Simulation summary

When Al on Hf's site next to interstitial H in monoclinic HfO2 (P21/c) (net spin 1 μB at charge -1 and 0 μB at charge -2, in a metastable form at charge -1) is calculated with r²SCAN + one-dimensional multiphonon theory with HSE06 coupling (remark: one charge is never the lowest (negative U); it has rearranged away from the named sites; one vibration describes it poorly; the host also self-traps holes; from an extrapolated curve; other routes probably dominate; near or past the s-wave limit, so it only shows fast capture; depends on where the coupling is taken; such values missed their lab check badly, and real capture can be far faster), the direct multiphonon capture cross-section at 300 K (hole capture at charge -2) is 3.2e-14 cm².